First-principles data

rhombohedral MgZnSe2 [R3m]; LDA; calculated band gap 1.70 eV